formula & symmetry & case & theory & energy of defect formation with the Fermi level at the gap centre [eV] \\
\hline
monoclinic Zn$_{2}$Sn$_{2}$AsP$_{3}$ & C2 & Li$_{Zn}$ center, in the growth regime where the defect forms most readily & r2SCAN with HSE06 band edges & 0.44 \\